Simulation summary

r2SCAN-D4//ωB97X-D3(BJ) run on the gas-phase dissociative ionization e⁻ + GaCl2I → GaCl2 + I⁺ + 2 e⁻ (remark: not checked against measurements) finished: thermochemical threshold energy at 0 K = 13.25 eV